Computed values

Task: estimate the PBEsol result for ZrTa₃Si₂ [Fmm2, orthorhombic].
Answer: minimum optical phonon frequency ω_min at the Γ point (imaginary modes negative) 105.3 cm^-1, λ 0.425 and electron mean free path (EMFP) at 300 K 4.636 nm

Q: What does MACE-MPA-0 (machine-learned potential) give for TaTiCN [Pmn2₁, orthorhombic]?
A: The minimum optical phonon frequency ω_min at the Γ point (imaginary modes negative) is 119.1 cm^-1.

Q: What does LDA give for ordered Mg₀.₇₅Zn₀.₂₅O [Cmmm, orthorhombic] (-1% (001) biaxial strain)?
A: The calculated band-gap energy is 3.7 eV.

Q: What does rev-vdW-DF2 give for Ti₂Al [P6₃/mmc, hexagonal]?
A: The electronic DOS in a window of about ±0.2 eV centered on the Fermi energy is 1.149 states/eV per atom.

Task: estimate the PBEsol result for Cd₂MgS₂Te [I4̄m2, tetragonal].
Answer: average volume per atom 27 Å^3/atom

Q: What does PBEsol give for CsCN [Pmmn]?
A: The minimum optical phonon frequency ω_min at the Γ point (imaginary modes negative) is 11.81 cm^-1, the relative permittivity ε_r (electronic contribution, averaged over directions) is 2.193 and the directionally averaged long-wavelength refractive index is 1.481.

Task: estimate the PET-MAD-S 1.6 (machine-learned potential) result for Li3Cl2At [Imm2].
Answer: ΔH_f -1.8 eV per atom

Q: What does optPBE-vdW give for Ca₂Mg₃Ag [R3̄m, rhombohedral]?
A: The average volume per atom is 26 Å^3/atom.

Q: What does PBEsol give for Sc₃AlN [P6₃/mmc, hexagonal]?
A: The average volume per atom is 17 Å^3/atom.

Q: What does MS2 give for ScHfTi₂C₄ [P2/m, monoclinic]?
A: The electronic DOS in a window of about ±0.2 eV centered on the Fermi energy is 0.282 states/eV per atom.

Q: What does sX-LDA give for CdIn₂SiO₆ [R3̄, rhombohedral]?
A: The calculated direct gap E_g,dir is 2.910 eV.

Q: What does PBEsol give for ordered RbMg₀.₅Cd₀.₅F₃ [Fm3̄m, cubic] (+1.5% (001) biaxial strain)?
A: The total (electronic + ionic) dielectric constant is 9.

Task: estimate the mBEEF result for Ca₂MgO₃ [Immm, orthorhombic] (4.5 GPa).
Answer: average volume per atom 12 Å^3/atom

Q: What does B3LYP give for Zn₃SSe₂ [I4̄m2, tetragonal] ((001) in-plane biaxial strain of +2.4%, no out-of-plane cell relaxation)?
A: The calculated direct gap E_g,dir is 2.653 eV.

Q: What does r2SCAN give for Ba₂SrInC [P4/mmm, tetragonal] (same cell size and shape as Ba₂SrInO)?
A: The ρ × λ parallel to the c axis is 10.50 10⁻¹⁶ Ω m².

Q: What does Hartree-Fock give for CaSO2 [Aea2]?
A: The average volume per atom is 15 Å^3/atom.